DFT results

ordered ZrCoP0.5Sb0.5(11-20) surface [R3m], 6.3 Å film by DFT (PBEsol) (remark: doubtful: it includes the strain energy of another functional's geometry) -> surface energy γ 2.13 J/m²
CrFeB2(010) surface [Pmc21], 8.1 Å film by PET-OMat-S (machine-learned potential) -> surface energy γ 3.13 J/m²
corundum-type rhodium(III) oxide(0001) surface, 9.3 Å film by DFT-LDA -> surface energy γ 1.94 J/m²
AlIr [R-3m], (11-20) surface, 8.4 Å film by r2SCAN meta-GGA (remark: doubtful: it includes the strain energy of another functional's geometry) -> surface energy γ 2.24 J/m²
PdNi2 [P-3m1], (10-10) surface, 4.6 Å film by MEAM (force field) -> surface energy γ 1.70 J/m²
ordered Ge0.5Si0.5O2(010) surface [Cmmm], 12.4 Å film by DFT-LDA (remark: doubtful: it includes the strain energy of another functional's geometry) -> surface energy γ 1.39 J/m²
cubic aluminum phosphide(110) surface, 7.8 Å film by MACE-MPA-0 (machine-learned potential) -> surface energy γ 0.83 J/m²
AuCu2(11-20) surface [P-3m1], 7.0 Å film by PET-OMat-S (machine-learned potential) -> surface energy γ 1.19 J/m²
sodium tantalate(100) surface [Cmcm], 3.6 Å film by MS2 (remark: doubtful: it includes the strain energy of another functional's geometry) -> surface energy γ 0.42 J/m²
MgIn3(100) surface [I4/mmm], 4.6 Å film by PET-OMat-S (machine-learned potential) -> surface energy γ 0.48 J/m²
Cu3BrI2 [Imm2], (100) surface, 4.2 Å film by PW91 (remark: doubtful: it includes the strain energy of another functional's geometry) -> surface energy γ 0.13 J/m²
wurtzite zinc sulfide(10-10) surface [P63mc], 13.3 Å film by DFT (PBE) -> surface energy γ 0.38 J/m²
NbPSe(100) surface [Immm], 5.1 Å film by DFT (PBE) (remark: doubtful: it includes the strain energy of another functional's geometry) -> surface energy γ 1.18 J/m²
ordered InP0.5As0.5(11-20) surface [R3m], 10.6 Å film by PET-OMAD-S (machine-learned potential) -> surface energy γ 0.59 J/m²
ordered MoAs0.5P0.5(010) surface [Pmc21], 19.2 Å film by DFT-LDA (remark: doubtful: it includes the strain energy of another functional's geometry) -> surface energy γ 2.62 J/m²
platinum(111) surface [Fm-3m], 6.8 Å film by DFT (PBEsol) -> surface energy γ 1.89 J/m²; vs experiment: Pt (Fm-3m): mean surface energy 2.28 J/m² (solid at melting point)
HfTi2N3(001) surface [Immm], 13.9 Å film by PET-MAD-S 1.6 (machine-learned potential) -> surface energy γ 3.03 J/m²
ordered In0.4Ga0.4Al0.2As(100) surface [Imm2], 4.1 Å film by PET-OMAD-S (machine-learned potential) -> surface energy γ 0.53 J/m²
Zn2SSe [P3m1], (11-20) surface, 7.9 Å film by DFT (PBE) -> surface energy γ 0.29 J/m²
delafossite copper indium oxide(10-10) surface [R-3m], 5.7 Å film by PBE+D3 -> surface energy γ 1.53 J/m²
rhombohedral Sb [R-3m], (10-11) surface, 10.8 Å film by DFT (PBE) -> surface energy γ 0.28 J/m²
ordered In0.5Ga0.5P0.5As0.5(11-20) surface [P3m1], 8.3 Å film by PBE+D3 (remark: doubtful: it includes the strain energy of another functional's geometry) -> surface energy γ 0.66 J/m²
NaAgO(110) surface [I4/mmm], 13.2 Å film by DFT (PBEsol) -> surface energy γ 0.33 J/m²
Co2C [Pnnm], (001) surface, 7.1 Å film by MACE-MPA-0 (machine-learned potential) -> surface energy γ 2.40 J/m²